Simulation summary

When the band of the Si-O stretch of O bonded to Hf and Si (mixed with the Hf-O stretch of O bonded to Hf and Si; one mode per cell) at the reacting site before the step O-HfCl3* + MeNH2 → O-HfCl2(NHMe)* + HCl (earlier: HfCl4 binds at O-H and loses Cl as HCl) on α-cristobalite SiO2(101) with 4.9 single silanols per nm² (1.6 nm² cell) is calculated with DFT (PBEsol) (remark: not checked against measurements), the surface-normal component of the infrared intensity per cell is 370 km/mol.